PBE+D3(BJ) gives PdS2 (space group Pbca) (+1% biaxial strain in the (001) plane) a half-trace of the in-plane stress tensor (compression negative) of 1.183 GPa.
DFT (r2SCAN) predicts that CoCuTe4 (space group P21/c) has a calculated band gap of 0.00 eV.
DFT-PBE gives LaZnSbS (space group P4/nmm) (-3% biaxial strain in the (100) plane) a ΔE vs. the undeformed cell of 5.786 meV per atom and a half-trace of the in-plane stress tensor (compression negative) of -1.157 GPa.
PBE0 gives Pb2SnTiO6 (space group P4/mmm) a calculated smallest direct gap of 4.142 eV.
PET-OMAD-S (machine-learned potential) gives GaAl3O6 (space group R-3) (+2% uniaxial strain along [11-20]) a ΔE vs. the undeformed cell of 3.883 meV per atom and a uniaxial stress σ (positive in tension) of 7.042 GPa.
PBE+D3(BJ) predicts that Ga3AlP4 (space group Pmm2) (-1% uniaxial strain along [001]) has a conduction-band effective mass of 0.31 m₀.
DFT (r2SCAN) predicts that In2AlP2Sb (space group Imm2) (+1% uniaxial strain along [001]) has a harmonic mean of the directional hole effective masses of 0.162 m₀, a ΔE vs. the undeformed cell of 0.498 meV per atom and a uniaxial stress σ (positive in tension) of 0.617 GPa.
DFT-PBE gives SnGe2Se3 (space group I4/mmm) a formation energy from the elements of -0.27 eV atom⁻¹.
rev-vdW-DF2 gives AlBP2 (space group C2/m) a volumetric mass density of 2.627 g/cc, an average nearest-neighbor distance ⟨dNN⟩ of 2.019 Å, a unit-cell edge length a of 11.90 Å, a lattice parameter b of 3.451 Å, a lattice constant c of 6.220 Å and a conventional unit cell angle β of 99.13 deg.
DFT-PBEsol gives NbMo3 (space group Cmmm) (+2% uniaxial strain along [010], other dimensions held) a calculated band gap of 0.00 eV.
EAM (force field) predicts that Fe4CoPt2Ni (space group Amm2) (+3.6% shear strain between [001] and [010]) has a ΔE vs. the undeformed cell of -4.523 meV per atom and a shear stress τ of -3.147 GPa.
PBE0@PBE predicts that ZrO2 (space group P42/nmc) (-3% biaxial strain in the (001) plane) has a calculated band gap of 7.02 eV. In the lab, unstrained ZrO2 (tetragonal, P42/nmc) shows a band gap of 5.8 eV.